DFT results

| formula | space group | method | Ni²⁺ ³A_2 → ³T_2 transition energy [eV] | d–d excitation energy to the ³T_1(F) state of nickel(II) [eV] | energy of the ³T_1(³P) absorption band of Ni²⁺ [eV] |
|---|---|---|---|---|---|
| ZnTa2O6 | P-31m | NEVPT2 | 0.98 | 1.67 | 3.30 |